Calculated properties

## O vacancy in the near-interface region of amorphous Al₂O₃ on (001)-oriented bixbyite In₂O₃, 4.0 Å into the amorphous Al2O3 from interface 1, at a site bonded to 3 Al
DFT-r2SCAN results
remark: one site in one model; one charge is only metastable; the same calculation in HSE06 missed its lab check
transition level above valence band of bixbyite In2O3 (+1/0): 2.38 eV